First-principles data

With HSEsol, we obtain for the (100) face of AlScPAs (Pmn21) (film thickness 6.1 Å) an IP of 5.09 eV.
With DFT-PBEsol, we obtain for the (100) face of cadmium manganese sulfide CdMnS2 (Pmn21) (film thickness 6.1 Å) an IP of 4.91 eV.
With DFT-PBEsol, we obtain for the (11-20) face of ordered GaP0.2As0.8 (R3m) (film thickness 6.0 Å) an IP of 5.08 eV.
Calculations on the (11-20) face of GeSnPCl (R3m) (film thickness 3.9 Å) with DFT-PBE yield an IP of 4.39 eV.
With HSE06@PBE, we obtain for a sheet of WSeTe (P-3m1) (1 layer thick) (remark: doubtful) an IP of 4.76 eV.
Calculations on the (111) face of diamond cubic silicon (Fd-3m) (hydrogen-terminated film, 6.3 Å thick) with DFT-PBE yield an IP of 4.94 eV.
With PBE0@PBE, we obtain for a sheet of cadmium chloride (CdCl2) (R-3m) (3-layer stack) an IP of 9.34 eV.
Calculations on the (11-20) face of α-germanium telluride (R3m) (film thickness 8.3 Å) with DFT (r2SCAN) yield an IP of 4.69 eV.